1. FeGaNd3Se7 (P6_3), (11-20) slab, outermost layer Nd, subsurface Nd and Se: r2SCAN outer atoms move out from slab middle (Nd) -0.43 Å
2. CaPt2O4 (P42/mmc), (100) surface, ending in half a plane of Ca over PtO4: r2SCAN outer atoms move out from slab middle (Ca) -0.33 Å
3. Mg5AgIn4 (P4/mmm), (001) surface, ending in half a plane of Mg over In, Mg, In, Mg and Ag: r2SCAN outer atoms move out from slab middle (Mg) -0.48 Å
4. SrAu3Ga4 (P4/mmm), (001) surface, ending in half a plane of Sr over Au: r2SCAN outer atoms move out from slab middle (Sr) -0.52 Å
5. Al21Pt8 (I4_1/a), (101) slab, outermost layer Al, subsurface PtAl2: r2SCAN outer atoms move out from slab middle (Al) -0.18 Å
6. Sr2Te4Zr (Pbam), (201) slab, outermost layer Sr, subsurface Te: r2SCAN+rVV10 outer atoms move out from slab middle (Sr) -0.18 Å
7. As2Cu (P2_1/c), (10-1) slab, outermost layer Cu, subsurface As: r2SCAN outer atoms move out from slab middle (Cu) -1.30 Å
8. zinc diphosphide (Pna2_1), (100) slab, outermost layer Zn, subsurface P: r2SCAN outer atoms move out from slab middle (Zn) -0.40 Å
9. Ge4Mo3Sc2 (Pnma), (001) slab, outermost layer a half layer of Mo, subsurface 2 Ge, Ge, Mo2Ge, 2 Sc, 2 Sc, Mo2Ge, Ge, 2 Ge, 2 Mo and 2 Ge: r2SCAN outer atoms move out from slab middle (Mo) -0.39 Å
10. AgLa3S7Sn (P6_3), (10-10) slab, outermost layer a half layer of Ag, subsurface 2 S: r2SCAN outer atoms move out from slab middle (Ag) -0.19 Å
11. TiSnO4 (I41md), (110) surface, ending in 2 O over TiSn: r2SCAN outer atoms move out from slab middle (O) 0.08 Å
12. NiYb (Pnma), (100) slab, outermost layer Yb, subsurface Ni: r2SCAN outer atoms move out from slab middle (Yb) -0.09 Å
13. CaIr3Si7 (R-3c), (0001) slab, outermost layer a half layer of Ca, subsurface 3 Si: r2SCAN outer atoms move out from slab middle (Ca) -0.01 Å
14. InPd2Sr2 (C2/c), (11-1) slab, outermost layer In, subsurface Sr: r2SCAN outer atoms move out from slab middle (In) -0.12 Å
15. AuBiPd2 (Fm-3m), (100) slab, outermost layer a half layer of AuBi, subsurface 2 Pd: r2SCAN outer atoms move out from slab middle (Au) -0.32 Å, outer atoms move out from slab middle (Bi) -0.09 Å
16. BaTa2V2O11 (R-3m), (10-14) surface, ending in half a plane of Ta2O6 over V: r2SCAN outer atoms move out from slab middle (Ta) -0.10 Å